{"compound": "RuTi", "space_group": "Pm3̄m, cubic", "system": "V_Ti–N complex, N surrounded by 1 Ru and 4 Ti, one Ru transferred from the Ru to the Ti sublattice, including the cost of creating the vacancy, N from NH₃ decomposition with H₂ evolution, removed Ti relative to the pure element", "method": "r2SCAN+rVV10 on rescaled r2SCAN geometries", "remark": "not checked against measurements", "dissolution energy neglecting zero-point vibrations [eV]": 4.21, "solution energy E_sol with r²SCAN ZPE [eV]": 3.80}
{"compound": "VN", "space_group": "P-6m2", "system": "Ca on V's site", "method": "optB86b-vdW on r2SCAN geometries", "remark": "not checked against measurements; a structure wasn't relaxed in its final electronic state", "Ca impurity formation energy, referenced to bulk Ca and bulk V [eV]": 4.68}